r²SCAN shifted to the HSE06 gap predicts that Cu2TiS3 [Cc] has a refractive index at long wavelengths of 3.33, an electronic permittivity of 11.1, a refractive index at 589 nm of 4.78, a birefringence at long wavelengths of 0.314, a birefringence at 589 nm of 0.937 and an onset of direct absorption at 1 per μm of 1.54 eV.